Co2Pd2Ni3 (Cm), strained +1.5% in shear between [010] and [100] by HSE06 hybrid DFT → DOS within ~0.2 eV of E_F 0.316 states/eV per atom, degree of spin polarisation around E_F -34.02 %, maximum local spin moment 2.295 μB
C5H11NO2 (P21/c), at 6 gigapascals by rVV10 (remark: without LO-TO splitting) → highest-frequency Γ mode without LO–TO splitting 3428 1/cm
SnGe2C4Si (I-42m) by PET-OMAD-S (machine-learned potential) → cell volume per atom 12 A^3/atom
Ti2ZnN (R-3m), uniaxially strained by +2.4% along [1-100] by r2SCAN meta-GGA → lattice parameter c 19.83 angstrom, calculated density 5.540 g cm⁻³, mean distance to the closest neighbouring atom 2.248 angstrom, shortest bond length from Ti to its first coordination sphere 2.072 angstrom, longest Ti bond length in the first coordination shell 2.103 angstrom, ⟨ε_⊥⟩ -0.566 %
Lu4CuIn3 (P4/mmm) by PET-OMat-S (machine-learned potential) (remark: without LO-TO splitting) → highest-frequency Γ mode without LO–TO splitting 125 1/cm
Cr6GaGe (Pm-3) by r2SCAN-L → DOS within ~0.2 eV of E_F 0.780 states/eV per atom
TiMoMgC (P63mc) by PET-OMat-S (machine-learned potential) → bulk modulus B_0 106 GPa
Cs2KRbMg2Cd2Sb4 (Fmm2) by GGA-PBEsol (remark: doubtful: the gap is so narrow that the bands may be inverted) → m_h* (harmonic average over directions) 0.368 mₑ
ordered Cr2Al0.5Ga0.5 (P4/nmm) by PET-OMat-S (machine-learned potential) → bulk modulus B_0 106 GPa
KBaP (F-43m), +1.2% (110) biaxial strain by r2SCAN meta-GGA → cell volume per atom 38 A^3/atom
Cr4HfSe8 (P-3m1) by SevenNet-l3i5 (machine-learned potential) → bulk modulus B_0 51 GPa
Ir7Hg (Fm-3m), -1.5% (111) biaxial strain by MS2 → computed band gap 0.0 eV
Bi2YS4I (C2/m) by HLE17 (remark: doubtful) → m_h* (harmonic average over directions) 0.865 mₑ
Ruddlesden–Popper Sr3V2O7 by GGA-PBEsol (remark: doubtful) → cell volume per atom 12 A^3/atom
Ba4Ga3Ge (Pmm2) by MS-B86bl → DOS within ~0.2 eV of E_F 0.995 states/eV per atom
Na2ZnBr4 (Cmmm), +2% (001) biaxial strain by HSE06 hybrid DFT → lattice constant a 8.793 angstrom, cell length b 11.96 angstrom, lattice parameter c 3.931 angstrom, calculated density 3.463 g cm⁻³, mean distance to the closest neighbouring atom 2.748 angstrom, shortest bond length from Br to its first coordination sphere 2.651 angstrom
Hg5ZnS4TeSe (Pm) by PET-MAD-S 1.6 (machine-learned potential) → bulk modulus B_0 52 GPa
Mo4Rh8Co3Ru (Cm) by MACE-MPA-0 (machine-learned potential) → lowest zone-center optical phonon frequency (negative if imaginary) 110.9 1/cm
Nb3W4Mo (I4/mmm), at 5 gigapascals by SOGGA → cell volume per atom 16 A^3/atom
LiTiPtGa (F-43m) by PBEsol+DMFT → largest screened d-shell local moment in the paramagnetic phase 0.062 μB, largest instantaneous d-shell magnetic moment 1.618 μB
PbSnCuSe3 (P21/m), fixed BaSnCuSe3 cell by HSE06 hybrid DFT → DOS within ~0.4 eV of E_F 0.331 states/eV per atom
CrMnAs2 (Pmn21), +1% (100) biaxial strain by GGA-PBEsol → DOS within ~0.2 eV of E_F 0.479 states/eV per atom, degree of spin polarisation around E_F -33.38 %, maximum local spin moment 2.121 μB, E(ε) − E(0) 2.305 meV per atom, mean biaxial stress (tension positive) 2.764 GPa
ZrRuCo4 (F-43m), +2% (001) biaxial strain by GGA-PBEsol (remark: doubtful) → E(ε) − E(0) 9.702 meV per atom
Mn7Ga (I4/mmm) by GGA-PBEsol → calculated density 8.655 g cm⁻³, mean distance to the closest neighbouring atom 2.358 angstrom, lattice constant a 3.830 angstrom, lattice parameter c 11.89 angstrom, mean distance between the Mn site and its first-shell neighbors 2.532 angstrom
V6MoRu (P4/mmm) by GGA-PBEsol → cell volume per atom 13 A^3/atom
LaHf (Pm-3m) by HSE06 hybrid DFT → ΔH_f 0.4 eV/atom
Ta3Ti3Ir2 (R32) by GGA-PBEsol → cell volume per atom 16 A^3/atom
FePt6Au (P4/mmm) by r2SCAN-L → maximum local spin moment 3.268 μB
Hg2PbSiAs4 (I-42m) by r2SCAN meta-GGA → ΔH_f 0.0 eV/atom
ScNiNSe (P4/mmm) by r2SCAN meta-GGA (remark: doubtful: a missing or small moment may come from starting with too little spin, or none) → ΔH_f -0.8 eV/atom
Mg6Te5Se (C2/m), uniaxially strained by -1.2% along [010] by r2SCAN meta-GGA → m_h* (harmonic average over directions) 0.359 mₑ, E(ε) − E(0) 1.019 meV per atom, σ (uniaxial, tension positive) -1.081 GPa
Cd2Zn5Te7 (R3m), -0.5% (0001) biaxial strain by HSE06 hybrid DFT → computed band gap 1.8 eV